crystal; symmetry; system; functional; remark; result
iridium(111) carrying a quarter monolayer of oxygen in fcc hollows, (2×2); -; band of the symmetric Ir-O stretch of O bonded to two Ir and Ru (one mode per cell) at the reacting site after the step RuCp2 → Ru(C5H5)* + C5H5*, cell area 1.0 nm²; r²SCAN+rVV10; the product may have lower forms; "mean length of the stretching bonds 2.093 Å; Cartesian force constant between the bond's two atoms (along the bond) 4.8 eV/Å²"
sphalerite-type AlN with Mg and Hf occupying 25% and 25% of the cation sublattice, respectively; -; zero external stress, random alloy modelled by one Al24Mg12Hf12N48 SQS; r²SCAN+rVV10; not checked against measurements; energy relative to the wurtzite phase -24.8 meV per formula unit
short-circuited Rh(111)/Hf0.5Zr0.5O2(111)/Rh(111) capacitor with the film in the ferroelectric Pca2_1 phase; -; 6 cation planes thick, ordered alloy, fcc Rh strained to fit the film, abrupt single-domain model, polarization counted from cubic fluorite, with 1/2 H added for each outermost cation at its top interface, polarized away from the top interface; PBEsol on r²SCAN+rVV10 geometries; "not checked against measurements; includes any change in the interface's reconstruction"; energy change from the stoichiometric interface (relative to H2 at 0 K, uncorrected) -0.33 eV per H added
Mo (molybdenum); #229; interstitial H paired with interstitial O, separated by 3.17 Å, 1 host atom adjacent to both, 4 Mo around H, 5 Mo around O, 108-site supercell; r²SCAN; -; "change in the relaxation volume on pairing 0.1 Å³; largest displacement of a host atom 0.35 Å; Bader charge of H -0.52 e; shortest H-Mo distance 1.83 Å; Bader charge of O -1.26 e; shortest O-Mo distance 1.95 Å"
Ge(100)-(2×1):H,SH (one of each per dimer, SH at the same end of every dimer in a row); -; those unreacted S-H bonds that were held in place (1 per cell) around the step S-H* + Hf(NMe2)4 → S-Hf(NMe2)3* + HNMe2, cell area 1.3 nm²; finite-field PBEsol; "not checked against measurements; each bond is taken as a local mode"; summed infrared intensity of their stretches (before the step, field normal to the surface) 0.0 km/mol
zircon-type hafnium(IV) silicate; -; B-on-Si substitution adjacent to a F-on-O substitution, ground-state configuration in each charge state; HSE06; not checked against measurements; "relaxation volume (charge 0) -3.9 Å³; slope of the formation energy with tensile biaxial strain in the (001) plane (charge 0) 42 meV/%; slope of the formation energy with tensile strain under uniaxial stress along [100] (charge 0, minimum over orientations) -14 meV/%; slope of the formation energy with tensile strain under uniaxial stress along [100] (charge 0, maximum over orientations) 54 meV/%"
GeSe2 glass; -; one CH4 molecule, saddle-point configuration at one amorphous cell's bottleneck, nearest atom 1.84 Å from the bottleneck center in the gas-free matrix, minimum penetrant–matrix distance H–Se 2.52 Å; r²SCAN+rVV10; "a learned potential made the glass; the gas only turns or shifts at the saddle; the barrier is only a lower bound for its path; a lower path may be missing"; "harmonic wavenumber of the guest with the glass held still (7th highest mode) 1320 cm-1; harmonic wavenumber of the guest with the glass held still (8th highest mode) 1300 cm-1; harmonic wavenumber of the guest with the glass held still (9th highest mode) 1290 cm-1; harmonic wavenumber of the guest with the glass held still (10th highest mode) 440 cm-1; harmonic wavenumber of the guest with the glass held still (11th highest mode) 300 cm-1; harmonic wavenumber of the guest with the glass held still (12th highest mode) 280 cm-1"
CuAl2 (copper dialuminide); #140; self-supporting film (orientation (100), thickness 0.8 nm), 8-layer slab, Al-terminated on both sides, outermost Al–Al interlayer spacing 1.09 Å before relaxation, ordered O adlayer on the top surface at 3.5 atoms/nm², transport along [001] at 300 K, projected onto atomic spheres; r²SCAN; partly reconstructed from the ideal cut; "share of the ballistic conductance (layer 6 from the top, Cu) 22.4 %; share of the ballistic conductance (layer 7 from the top, Al) 10.1 %; share of the ballistic conductance (layer 8 from the top, Al) 7.3 %"
clean GaAs(111)A-2×2; -; "reaction Sb(CH3)3(g) → Sb(CH3)2* + CH3* (dissociative adsorption; Sb(CH3)2 goes to the Ga atom and CH3 to the As atom) at two bonded surface atoms (bare Ga and bare As), 1.66 nm² cell"; r²SCAN+rVV10; "this method missed its lab check on barriers; a structure isn't fully relaxed"; "activation barrier (from the adsorbed state) 2.53 eV; transition-state energy (relative to the separated reactants) 1.72 eV; reverse barrier 1.97 eV"
initially bare monoclinic WO3(001), after adsorbing 2.8 HBr per nm²; -; removal of one surface atom as WO2Br2(g), 1.08 nm² cell; HSE06//r²SCAN+rVV10; "not checked against measurements; an upper bound"; removal energy (at the easiest site found, with any ligands taken from the surface) 2.53 eV
wurtzite ZnO(0001) film sandwiched between two Ni(111) electrodes under short-circuit boundary conditions; -; 8 cation planes in the film, lattice mismatch taken up by straining the fcc nickel, sharp-interface monodomain model; LDA on r²SCAN+rVV10 geometries; "the same calculation in r2SCAN+rVV10 missed its lab check; a band edge is near the Fermi level in r2SCAN+rVV10, so carriers may spill into the film; includes any change in the interface's bonding"; change in the electron barrier on polarization switching (pointing away from the electrode minus toward it) -0.65 eV
amorphous InGaZnO_x (In/Ga/Zn molar ratio 3/1/2); -; "O atom (neighbours Zn at 2.02 Å (which has 4 O), Zn at 2.02 Å (4 O), In at 2.08 Å (5 O), In at 2.10 Å (5 O); 2.67 Å from the defect) at an O vacancy (charge +2; the missing O was bonded to 4 In; nearest metals In at 2.0 Å, In at 2.3 Å, In at 2.4 Å, In at 2.4 Å and Ga at 3.3 Å), spectrum broadened by 1 eV, photon energies calibrated using the experimental ZnO peak"; LAK with a full core hole on r²SCAN geometries; "such values missed their lab check; a learned potential made the glass; includes a lasting rearrangement of the glass"; peak energy of the O K-edge absorption (5th of 5 peaks) 542.2 eV
gaseous Sb(vinyl); -; name: vinylantimony; binary-encounter-Bethe (BEB) theory on G0W0 levels//ωB97X-D3(BJ); not checked against measurements; "electron-impact ionization rate coefficient (Maxwellian electrons, kT = 2 eV) 8.2e-16 m³/s; electron-impact ionization rate coefficient (Maxwellian electrons, kT = 3 eV) 4.8e-15 m³/s; electron-impact ionization rate coefficient (Maxwellian electrons, kT = 5 eV) 2.3e-14 m³/s; electron-impact ionization rate coefficient (Maxwellian electrons, kT = 10 eV) 9.5e-14 m³/s"
the gas-phase protolysis Ni(EtCp)2 + HI → Ni(EtCp)I + EtCpH; -; EtCpH: 1-ethylcyclopentadiene; transition-state theory with Eckart tunneling on ωB97M-V//ωB97X-D3(BJ); this method missed its lab check on rates; "log10 of the reaction probability per collision (100 °C, high-pressure limit) -12.3; log10 of the reaction probability per collision (200 °C, high-pressure limit) -10.7; log10 of the reaction probability per collision (300 °C, high-pressure limit) -9.7; log10 of the reaction probability per collision (400 °C, high-pressure limit) -8.9"
WSe2 (tungsten(IV) selenide); -; Se primary knock-on atom (PKA), 2H phase, W coordination 3, 150 atoms, 0 K, r2SCAN+rVV10 a and c, recoil ~3° from the direction of one bond, toward the neighbour, 3° from the nearest bond, polar angle 46° from c, impact parameter 0.1 Å relative to the W atom 2.5 Å ahead, one trajectory, recoil energy 35.7 eV; r²SCAN molecular dynamics; -; "kinetic energy of the struck atom (at 692.94 fs) 0.62 eV; kinetic energy of the struck atom (at 1040.77 fs) 0.50 eV"
a-In-Ga-O (cation ratio In:Ga = 1:5); -; "O atom (bonded to 3 Ga; 2.39 Å from the defect) at interstitial H (charge -1; as H on metal; nearest metals Ga at 1.6 Å, Ga at 1.9 Å, Ga at 2.6 Å, Ga at 2.9 Å and Ga at 3.0 Å)"; r²SCAN; "not checked against measurements; a learned potential made the glass; usually not the lowest form at this charge; without the cell's charged background, about 0.2 eV higher per unit of positive charge; with the core hole its sign may differ"; "initial-state O 1s binding-energy shift (relative to its element's mean in the defect-free film) 0.07 eV; initial-state O 1s binding-energy shift (relative to the same atom without the defect) -0.70 eV"
c-elemental silicon; -; substitutional Au adjacent to substitutional Bi, charge -1, spin 1/2, about C1 symmetry, nucleus: Au with 3 Si at 2.35 to 2.38 Å and 1 Bi at 2.78 Å, part of the defect, 2.38 Å from the atom with the most spin; HSE06; "transition-metal guests' couplings missed their lab check; the orbital term is left out, and may be large"; "principal ¹⁹⁷Au hyperfine value (smallest in size) -4.60 MHz; principal ¹⁹⁷Au hyperfine value (middle in size) -60.8 MHz; principal ¹⁹⁷Au hyperfine value (largest in size) -68.4 MHz; core-polarization part of the isotropic ¹⁹⁷Au hyperfine coupling -4.73 MHz"
WSi2 (tungsten silicide); #139; P bound to the W vacancy, P coordination: 7 Si + 1 W; r²SCAN; -; "Bader charge of P -1.34 e; Bader volume of P 17.0 Å³"
Cr_Mo–H_ad defect pair in a free-standing trigonal-prismatic (2H) MoTe2 monolayer; -; -; HSE06; "the same atoms are lower as another defect; a hybrid suits the metal reservoir poorly; not checked against measurements"; formation energy when neutral (from bcc Cr, H2 gas and bcc Mo) 1.77 eV
AlEt3 adsorbed on bare monoclinic HfO2(001); -; 0.95 intact molecules per nm²; r²SCAN+rVV10; "the surface is metastable, as it has a lower form; at best metastable, as a reacted form is lower in r2SCAN+rVV10"; "net Bader charge on the adsorbate 0.17 e; vacuum level shift on adsorption -0.44 eV"
InGaZnO4 (indium gallium zinc oxide); #10; N-on-O substitution adjacent to a Zn vacancy, cation-ordered cell, site O (3 In + 1 Zn, mean distance 2.12 Å), after capturing an electron site O (2 Ga + 2 Zn, mean distance 1.99 Å), total moment 0 μB for q = +3 and 1 μB for q = +2; HSE06; "it has rearranged away from the named sites; the same atoms are lower as another defect"; "transition level above valence band (+3/+2) 1.63 eV; transition level below conduction band (+3/+2) 1.39 eV"
Mo–O bond cleavage in MoO2(OH)-OMoO2OH (a cluster model of MoO3) by HF2⁻ in aqueous solution; -; extra explicit waters: 4, etchant: 1 M, path: new group binds to the metal first; ωB97M-V/SMD//B3LYP-D4; "this method missed its lab check; includes the metal's uptake of water; the metal may hold too few waters; forms with a further bridge, which can be much lower, were left out"; "Gibbs energy of the reactant complex relative to the separated reactants (25 °C) -9.2 kJ/mol; Gibbs energy of the first transition state relative to the separated reactants (Mo-F forms, 25 °C) 2.8 kJ/mol; Gibbs energy of the first intermediate relative to the separated reactants (with the bond whole and a new group other than water on the metal, 25 °C) -40.6 kJ/mol; Gibbs energy of the second transition state relative to the separated reactants (Mo-F forms and H transfer, 25 °C) -14.8 kJ/mol; Gibbs energy of the second intermediate relative to the separated reactants (with the bond whole and a new group other than water on the metal, 25 °C) -42.2 kJ/mol; Gibbs energy of the third transition state relative to the separated reactants (H transfer, 25 °C) -34.2 kJ/mol"
a-In-Zn-O (cation ratio In:Zn = 5:1); -; "O atom (bonded to 4 In; 2.79 Å from the defect) at an O vacancy holding one H (charge +1; as H on metal; the missing O was bonded to 2 In and 1 Zn; nearest metals Zn at 1.9 Å, In at 2.2 Å, In at 2.5 Å, Zn at 3.2 Å and In at 3.2 Å)"; r²SCAN; "not checked against measurements; a learned potential made the glass; without the cell's charged background, about 0.2 eV higher per unit of positive charge; with the core hole its sign may differ"; "initial-state O 1s binding-energy shift (relative to its element's mean in the defect-free film) 0.17 eV; initial-state O 1s binding-energy shift (relative to the same atom without the defect) 0.11 eV"
gaseous GeMe3(SiCl3); -; name: trimethyl(trichlorosilyl)germane; binary-encounter-Bethe (BEB) theory on Hartree-Fock orbitals with an ωB97M-V threshold; this method missed its lab check; peak total electron-impact ionization cross section 23.4 Å²